DFT (PBE) predicts that an In substitutional on Ga (In_Ga) (site 2 of 2) in Ga₃AlAs₄ (Pmm2) (substituted fraction x = 1/12) (remark: doubtful: it includes the strain energy of another functional's geometry) has a substitution energy of 0.36 eV.
SevenNet-l3i5 (machine-learned potential) gives Y₄As₂S₃ (P6̄m2) a bulk modulus B0 of 69 GPa.
optB88-vdW gives the neutral H interstitial (Hᵢ) in Cd₂STe (R3m) (28-atom supercell) a computed energy gap between occupied and unoccupied states of 0.000 eV.
PBE+D3(BJ) predicts that a freestanding sheet of WSTe (P3̄m1) (3 layers thick) has a ⟨dNN⟩ of 2.524 angstrom, a vertical height h between the lowest and highest atoms of 16.42 angstrom and an average interlayer spacing of 6.504 angstrom.
DFT (PBE) gives LuSc₂N₃ (Immm) a lattice constant a of 3.254 angstrom, a lattice parameter b of 4.614 angstrom, a length of lattice vector c of 9.766 angstrom, a D_calc of 6.950 g/cm³, a ⟨dNN⟩ of 2.273 angstrom and a separation of the closest pair of atoms of 2.256 angstrom.
DFT-LDA gives the (010) surface of TiNbO4 (Cmmm) (13.4 Å film) an average DOS within approximately ±0.2 eV of the Fermi level of 0.539 states/eV per atom.
RPBE+D3(BJ) gives the (110) B2 CsI surface (film thickness 12.7 Å) a VBM depth below vacuum of 4.88 eV. As measured, CsI (Pm-3m) has an ionisation energy of 6.45 eV (photoelectric threshold).
DFT (PBE) gives the (010) AuCuIn₈ surface (C222) (film thickness 6.1 Å) a surface energy γ of 0.38 J/m^2.
DFT (PBE) predicts that a sheet of W2MoS6 (Cm) (1 layer) has a VBM depth below vacuum of 5.77 eV.
HSE06 hybrid DFT gives a Ti substitutional on Y (Ti_Y) in LiYS₂ (R3̄m) (Ti doping level: 25%) a total spin moment per cell of 1 μB and a largest atomic spin magnetic moment of 0.835 μB.
PBE+rVV10L gives a film, in (0001) orientation, of Ag (thickness of about 14 Å, with substitution of the outermost Ag by In) an average DOS within approximately ±0.2 eV of the Fermi level of 0.330 states/eV per atom.
HSE06@PBE predicts that a freestanding sheet of rhombohedral Bi₂Se₃ (3 layers thick) has a VBM depth below vacuum of 5.83 eV.